Computed values

When Si(C) in diamond (C) (charge-neutral) is calculated with r²SCAN, the nearest-neighbor Si–C distance (4 C atoms) is 1.72 angstrom and the Si–C bond-stretching stiffness for each of the 4 C atoms closest to Si is 28.8 eV/Å².
We ran HSE on 4H-SiC [P6_3mc] (polytype 4H, h site of the Si sublattice) and found that its nearest-neighbor Si–C distance (4 C atoms) is 1.88 angstrom and its Si–C bond-stretching stiffness for each of the 4 C atoms closest to Si is 10.5 eV/Å².